Computed values

Calculations on sulfur replacing silicon at site 1 (surrounded by 3 Ge and 1 Si) in atomic layer 3 of sample 4 of an amorphous Ti0.33(Si,Ge)0.67 contact on Si0.5Ge0.5 with HSE06 + SOC yield a segregation energy from the bulk of -1.46 eV and a shift of the electron barrier of -0.645 eV.

Calculations on oxygen on a monolayer of Ni on Cu on Ni(111) at +2% strain with RPA (VASP, free layers: 2, k points: 12, layers: 4) yield a O adsorption energy at 1/4 ML of -2.68 eV.

Calculations on atomic oxygen on the Al monolayer supported on Rh(111) at a strain of +0.7% with PET-MAD (a learned potential) yield a O adsorption energy at 1/4 ML of -5.12 eV, a O adsorption energy from 1/4 to 1/2 ML of -5.62 eV, a O adsorption energy from 1/2 to 1 ML of -6.08 eV and a upright O vibration at 1/4 ML of 473 cm⁻¹.

With LDA (CP2K, on a learned potential's structure), we obtain for Cu Σ5(100) twist GB + O_Cu (tight site) a specific resistance of 0.478 fΩ m².

Calculations on a Σ11(113) grain boundary in Mo with S in hole 2 with r²SCAN yield an excess volume of 0.558 Å and a specific resistance of 1.028 fΩ m².

With BEEF-vdW (Quantum ESPRESSO, free layers: 2, k points: 12, layers: 4, spin orbit: False), we obtain for atomic oxygen on the V monolayer supported on W(110) a O adsorption energy at 1/4 ML of -5.22 eV.

Calculations on oxygen on a monolayer of Rh on Ir(111), after 100 L of O2 at 300 K with the mean of r²SCAN and BEEF-vdW yield an adsorption energy of the last O atoms of -1.51 eV and a mean O adsorption energy of -1.74 eV.

Calculations on P for Si in the film (site 23, with 7 Ti and 2 Si as neighbours) at a contact of amorphous Ti0.50Si0.50 on Si, wide sample 7 with r²SCAN (our DFT code, on VASP's structure) yield a segregation energy from the bulk of -0.65 eV and a shift of the electron barrier of 0.001 eV.